DFT-r2SCAN run on fcc actinium finished: highest lattice vibrational frequency = 64 1/cm, arithmetic mean of the phonon frequencies = 46 1/cm, Debye temp. (from avg. phonon frequency) = 88 K, largest phonon band gap = 0 1/cm, zero-point energy correction = 8.5 meV per atom, constant-volume specific heat capacity at 298 K = 0.109 J g⁻¹ K⁻¹
r²SCAN + spin-orbit coupling run on BiInTe [Pnma], electrons (remark: The undoped crystal's own electrons and holes change the coefficient by 10 μV/K or more up to 10¹⁹ per cm³ at 600 K and up to 10¹⁹ at 900 K, and the second set's often at heavier doping and lower temperature too. Those values hang on the gap, and on giving electrons and holes the same relaxation time. r2SCAN usually makes a gap too narrow. HSE06 gives these bands a gap of 0.37 eV) finished: maximum PF/τ at 300 K with a Seebeck coefficient of at least 100 μV/K in magnitude = 5.7 ×10¹⁰ W/(m K² s), maximum PF/τ at 600 K with a Seebeck coefficient of at least 100 μV/K in magnitude = 24 ×10¹⁰ W/(m K² s)
r²SCAN and HSE06 run on NaPr2OsO6 [P2_1/c, #14] finished: ν of the strongest IR band = 390 1/cm, IR intensity of the most intense mode = 1116 km/mol, total integrated IR intensity = 8391 km/mol, frequency of the highest polar LO mode = 685 1/cm
HSE06 + spin-orbit coupling run on alpha-silicon nitride, p-type transport finished: thermoelectric power (TEP) at 900 K with doping of 1e+18 per cubic centimetre = 718 uV/K, thermoelectric power (TEP) at 900 K with doping of 1e+19 per cubic centimetre = 519 uV/K, thermoelectric power (TEP) at 900 K with doping of 1e+20 per cubic centimetre = 319 uV/K, thermoelectric power (TEP) at 900 K with doping of 1e+21 per cubic centimetre = 109 uV/K
DFT-r2SCAN run on Y9In3N2 [P-3m1, #164] finished: shortest Y–N bond length = 2.38 Å, shortest Y–In bond length = 3.42 Å
r²SCAN+rVV10 and r²SCAN run on KSbP2Se6 [P2_1, #4] (remark: signs depend on the cell's orientation) finished: piezoelectric charge constant (d14) = 7.7 pC/N, piezoelectric charge constant (d16) = -18.9 pC/N, piezoelectric charge constant (d21) = -2.1 pC/N, piezoelectric charge constant (d22) = -19.9 pC/N, piezoelectric charge constant (d23) = 5.5 pC/N, piezoelectric charge constant (d25) = 2.3 pC/N
r²SCAN+rVV10 run on TlHoS2 [R-3m, #166] finished: constant-volume specific heat capacity at 298 K = 0.218 J g⁻¹ K⁻¹
DFT-r2SCAN run on MgAlCrS4 [Imma] finished: √⟨u_a²⟩ of Mg at 298 K = 0.091 Å, √⟨u_b²⟩ of Mg at 298 K = 0.091 Å, u_rms,∥c(Mg, 298 K) = 0.090 Å, √⟨u_a²⟩ of Al at 298 K = 0.083 Å, √⟨u_b²⟩ of Al at 298 K = 0.092 Å, u_rms,∥c(Al, 298 K) = 0.087 Å
DFT-r2SCAN run on Ta10Ga6N [P-31m] finished: Δa/a (%) per 1% ΔV/V = 0.32, percent c-axis strain at 1% volumetric strain = 0.35
r²SCAN+U run on FePO4·2H2O [P2_1/c, #14] finished: √⟨u_a²⟩ of P at 298 K = 0.071 Å, √⟨u_b²⟩ of P at 298 K = 0.070 Å, u_rms,∥c(P, 298 K) = 0.077 Å, √⟨u_a²⟩ of O at 298 K = 0.099 Å, √⟨u_b²⟩ of O at 298 K = 0.100 Å, u_rms,∥c(O, 298 K) = 0.116 Å
DFT-r2SCAN run on half-Heusler TiCoAs [F-43m] finished: static relative permittivity = 28.1
DFT-r2SCAN run on U3O8(OH)2 [P-1] (remark: without LO-TO splitting) finished: maximum zone-center phonon frequency (no LO-TO splitting) = 3561 1/cm
r²SCAN+rVV10 run on Ba5SeS4 [Immm], at 300 K finished: κL = 5.3 W m⁻¹ K⁻¹, isotopically pure κph = 5.3 W m⁻¹ K⁻¹, lattice thermal conductivity including grain-boundary scattering (100 nm grains) = 2.8 W m⁻¹ K⁻¹, lattice thermal diffusivity = 4.4 mm²/s, volumetric heat capacity at constant volume = 1.20 MJ/(m³ K), anharmonic phonon linewidth as a percentage of phonon frequency (weighted by heat capacity) = 2.3
DFT-HSE06 run on Mn3Al9Si [P63/mmc], Si 2p3/2 core level finished: Fermi-referenced EB = 99.43 eV
DFT-r2SCAN run on strontium sulfate [P6_422, #181] finished: F_vib including zero-point energy at 50 K = 87 meV per atom, F_vib including zero-point energy at 100 K = 85 meV per atom, F_vib including zero-point energy at 200 K = 74 meV per atom, F_vib including zero-point energy at 298 K = 57 meV per atom, F_vib including zero-point energy at 600 K = -29 meV per atom, F_vib including zero-point energy at 1000 K = -195 meV per atom
DFT-r2SCAN run on SrGa2(P2O7)2 [P-1, #2], calculated at 600 K finished: κL = 1.8 W m⁻¹ K⁻¹, isotopically pure κph = 1.8 W m⁻¹ K⁻¹, lattice thermal conductivity including grain-boundary scattering (100 nm grains) = 1.7 W m⁻¹ K⁻¹, lattice thermal diffusivity = 0.61 mm²/s, volumetric heat capacity at constant volume = 3.00 MJ/(m³ K), anharmonic phonon linewidth as a percentage of phonon frequency (weighted by heat capacity) = 4.1
HSE06 + spin-orbit coupling run on Li2AuIn [F-43m, #216], electrons as charge carriers finished: thermoelectric power (TEP) at 600 K with doping of 1e+18 per cubic centimetre = 0 uV/K, thermoelectric power (TEP) at 600 K with doping of 1e+19 per cubic centimetre = 0 uV/K, thermoelectric power (TEP) at 600 K with doping of 1e+20 per cubic centimetre = 0 uV/K, thermoelectric power (TEP) at 600 K with doping of 1e+21 per cubic centimetre = 0 uV/K
DFT-r2SCAN run on rubidium tetraperoxoniobate [I-42m, #121] (remark: signs depend on the cell's orientation) finished: r63^ion = 1.39 pm/V, r41^ion = -0.05 pm/V
DFT-r2SCAN run on Tm(SeO3)F [P2_1/c, #14] finished: F_vib including zero-point energy at 50 K = 62 meV per atom, F_vib including zero-point energy at 100 K = 60 meV per atom, F_vib including zero-point energy at 200 K = 49 meV per atom, F_vib including zero-point energy at 298 K = 30 meV per atom, F_vib including zero-point energy at 600 K = -65 meV per atom, F_vib including zero-point energy at 1000 K = -247 meV per atom
r²SCAN + spin-orbit coupling run on AgMgGaSe3 [Cm, #8], electrons as charge carriers (remark: The undoped crystal's own electrons and holes change the coefficient by 10 μV/K or more up to 10¹⁸ per cm³ at 900 K, and the second set's often at heavier doping and lower temperature too. Those values hang on the gap, and on giving electrons and holes the same relaxation time. r2SCAN usually makes a gap too narrow. HSE06 gives these bands a gap of 1.30 eV) finished: thermoelectric power (TEP) at 900 K with doping of 1e+18 per cubic centimetre = -372 uV/K, thermoelectric power (TEP) at 900 K with doping of 1e+19 per cubic centimetre = -229 uV/K, thermoelectric power (TEP) at 900 K with doping of 1e+20 per cubic centimetre = -109 uV/K
DFT-r2SCAN run on wolframite-type gallium niobate finished: root-mean-square displacement of Ga along one axis at 298 K = 0.065 Å, root-mean-square displacement of Nb along one axis at 298 K = 0.059 Å, root-mean-square displacement of O along one axis at 298 K = 0.071 Å
r²SCAN+U and HSE06 run on La2CoTi3O10 [I-4m2, #119] finished: frequency of the highest polar LO mode = 841 1/cm
r²SCAN and PBEsol+U run on Ba3NiON2 [P4/mmm, #123] finished: optical dielectric constant = 6.60, ε_ionic = 33.9, real part of the refractive index = 2.57, double refraction = 0.122, R (below Eg) = 0.193, electronic polarizability = 23.3 Å³ per formula unit
HSE06 + spin-orbit coupling run on Sr2AgCuSe2F2 [P-4m2], holes finished: thermoelectric power (TEP) at 300 K with doping of 1e+18 per cubic centimetre = 539 uV/K, thermoelectric power (TEP) at 300 K with doping of 1e+19 per cubic centimetre = 343 uV/K, thermoelectric power (TEP) at 300 K with doping of 1e+20 per cubic centimetre = 162 uV/K, thermoelectric power (TEP) at 300 K with doping of 1e+21 per cubic centimetre = 63 uV/K